{"compound": "an extra C atom in amorphous WN", "system": "mean over cells", "method": "r²SCAN on a learned potential's geometries", "remark": "a learned potential made the glass; too high, as those sites weren't relaxed in DFT", "median energy of its other sites above the most stable [eV]": 3.07}